Computed values

low-density a-InGaZnO₄ (ρ = 5.53 g/cm³), O atom (bonded to 1 In and 3 Zn; 3.86 Å from the defect) at an O vacancy holding one H (charge +1; as H on metal; the missing O was bonded to 1 Ga and 3 Zn; nearest metals Ga at 1.9 Å, Zn at 2.1 Å, Zn at 2.7 Å, Zn at 3.3 Å and Zn at 3.4 Å); HSE06 on r2SCAN geometries (remark: such values missed their lab check; a learned potential made the glass; the sign means little, as η is near 1); quadrupole coupling C_Q of ¹⁷O: -3.42 MHz